DFT results

When orthorhombic Li₂Hf₂IrPtAlSn (I2₁2₁2₁, orthorhombic) is calculated with r²SCAN, the D_calc is 11.68 g/cm³, the energy relative to competing phases is -1 meV atom⁻¹ and the cohesive energy (E_coh) is 5.34 eV/atom.

We ran r²SCAN+rVV10 on tetragonal PdGaS₃ (P4₂/m, tetragonal) and found that its E_f is -0.55 eV/atom.

When trigonal Mg₃BiAs₂P (P3m1, trigonal) is calculated with r²SCAN+rVV10, the cell volume per atom is 25.1 Å³/atom.

We ran the learned potential PET-MAD, at its own relaxed structure and not DFT's on monoclinic PtTaTe₄ (Pm, monoclinic) and found that its MLIP-relaxed volume is 29.00 Å³/atom, its E_f (MLIP energies, MLIP-relaxed geometries) is -0.387 eV/atom and its ML-potential decomposition energy (negative if stable, all structures relaxed with the same potential) is 57 meV atom⁻¹.

We ran r²SCAN on Zr2SnSb3 (P-4m2) and found that its modulus of rigidity (G) is 42 GPa and its Young's modulus is 109 GPa.

When Ba2Ni2O5 (R32) is calculated with r²SCAN+U, the D_calc is 4.69 g/cm³.

When Cu4O (C2/c) is calculated with r²SCAN, the E_f is -0.24 eV/atom.

We ran r²SCAN+rVV10 on ZnTiSb2O6 (I-42d) and found that its cell volume per atom is 15.1 Å³/atom.

When tetragonal FeRuO₄ (I4₁md, tetragonal) is calculated with r²SCAN+U, the E_f is -1.39 eV/atom.

When hexagonal LiMgP (P6₃mc, hexagonal) is calculated with r²SCAN, the E_f is -0.80 eV/atom.

We ran r²SCAN on tetragonal Ta₄WFe (P4/mmm, tetragonal) and found that its maximum on-site magnetic moment is 1.65 Bohr magnetons, its net magnetization is 0.00 T, its spin polarization ratio at the Fermi energy (absolute value) is 0.00 % and its energy by which FM order is favored over the best competing order is -6.4 meV per magnetic atom.

When trigonal Zn₃InSi (P3̄, trigonal) (treated as non-magnetic) is calculated with r²SCAN, the D_calc is 6.01 g/cm³, the cohesive energy (E_coh) is 2.25 eV/atom and the N(EF) is 0.229 per eV per atom.